{"formula": "tetragonal TiNb3O8", "sg": "P-4m2", "xc": "DFT-r2SCAN", "formation energy [eV/atom]": -2.83}
{"formula": "rhombohedral MnAl3Sb3Se", "sg": "R3m", "xc": "DFT-HSE06", "formation energy [eV/atom]": -0.46}
{"formula": "hexagonal Mg3Ti2AlB12", "sg": "P6mm", "xc": "DFT-r2SCAN", "formation energy [eV/atom]": -0.49}
{"formula": "monoclinic TeSeO4", "sg": "Cc", "xc": "r²SCAN+rVV10", "formation energy [eV/atom]": -0.95}
{"formula": "rhombohedral KBa3Ce3PaAs8", "sg": "R-3m", "xc": "DFT-r2SCAN", "formation energy [eV/atom]": -1.37}
{"formula": "Cs2SnTe3", "sg": "C2/m", "xc": "r²SCAN+rVV10", "formation energy [eV/atom]": -0.88}
{"formula": "triclinic TiSnF6", "sg": "P1", "xc": "DFT-r2SCAN", "formation energy [eV/atom]": -3.20}
{"formula": "trigonal SrGa2TiN4", "sg": "P3121", "xc": "DFT-r2SCAN", "formation energy [eV/atom]": -0.98}
{"formula": "monoclinic NbO2", "sg": "P21/c", "xc": "optB86b-vdW", "formation energy [eV/atom]": -2.71, "experimental value": "NbO2 (I41/a): formation enthalpy -194 kcal/mol (298 K)"}
{"formula": "rhombohedral Hf4Ta3Mo4Os", "sg": "R3m", "xc": "DFT-r2SCAN", "formation energy [eV/atom]": -0.21}
{"formula": "rhombohedral NaBiS2", "sg": "R-3m", "xc": "DFT-r2SCAN", "formation energy [eV/atom]": -0.88}
{"formula": "Bi4NiNb6Te10", "sg": "I-43m", "xc": "r²SCAN+rVV10", "formation energy [eV/atom]": -0.34}
{"formula": "stibiocolumbite (NbSbO4)", "xc": "r²SCAN+rVV10", "formation energy [eV/atom]": -2.36}
{"formula": "rhombohedral Sr2IrAl", "sg": "R3m", "xc": "r²SCAN+rVV10", "formation energy [eV/atom]": -0.45}
{"formula": "Cs2DyAg3Te4", "sg": "Pnma", "xc": "r²SCAN+rVV10", "formation energy [eV/atom]": -0.92}
{"formula": "trigonal In2SnSe3", "sg": "P-3m1", "xc": "r²SCAN+rVV10", "formation energy [eV/atom]": -0.50}
{"formula": "tetragonal Y2ON", "sg": "I41/amd", "xc": "DFT-r2SCAN", "formation energy [eV/atom]": -2.58}
{"formula": "rhombohedral Sr3Ca3SnGeS8", "sg": "R3m", "xc": "r²SCAN+rVV10", "formation energy [eV/atom]": -1.95}
{"formula": "monoclinic MgWO4", "sg": "C2", "xc": "r²SCANh", "formation energy [eV/atom]": -2.60, "experimental value": "MgWO4 (P2/c): formation enthalpy -345.2 kcal/mol (298 K)"}
{"formula": "cubic CsSrAsO3", "sg": "P213", "xc": "DFT-r2SCAN", "formation energy [eV/atom]": -2.17}
{"formula": "triclinic K4NaCaNi6O12", "sg": "P1", "xc": "r²SCAN+U", "formation energy [eV/atom]": -1.40}
{"formula": "rhombohedral RbK2Au3P2", "sg": "R-3m", "xc": "r²SCAN+rVV10", "formation energy [eV/atom]": -0.56}
{"formula": "CdIn3AsSe4", "sg": "P3m1", "xc": "r²SCAN+rVV10", "formation energy [eV/atom]": -0.59}
{"formula": "trigonal Tl3Ge3S2", "sg": "P-3m1", "xc": "r²SCAN+rVV10", "formation energy [eV/atom]": -0.26}
{"formula": "triclinic V2OF9", "sg": "P-1", "xc": "r²SCAN+U+rVV10", "formation energy [eV/atom]": -2.59}
{"formula": "trigonal Be13SnTe14", "sg": "P3m1", "xc": "r²SCAN+rVV10", "formation energy [eV/atom]": -0.42}
{"formula": "γ-Fe2SiO4", "sg": "Fd-3m", "xc": "r²SCAN+U", "formation energy [eV/atom]": -2.19, "experimental value": "formation enthalpy -1471.5 kJ/mol, or -2.1787 eV/atom (γ, spinel, 298 K, evaluated from phase equilibrium and calorimetric data)"}
{"formula": "orthorhombic Cs2Ba2SbP", "sg": "Cmm2", "xc": "r²SCAN+rVV10", "formation energy [eV/atom]": -0.91}
{"formula": "trigonal Tl3InSb2Te2Se4", "sg": "P-3m1", "xc": "r²SCANh", "formation energy [eV/atom]": -0.42}
{"formula": "rhombohedral In3GeTe4", "sg": "R-3m", "xc": "r²SCAN+rVV10", "formation energy [eV/atom]": -0.29}
{"formula": "tetragonal Zn3Se2Cl2", "sg": "P-4m2", "xc": "DFT-HSE06", "formation energy [eV/atom]": -1.04}
{"formula": "Ti3VB4CO", "sg": "R3m", "xc": "DFT-r2SCAN", "formation energy [eV/atom]": -1.32}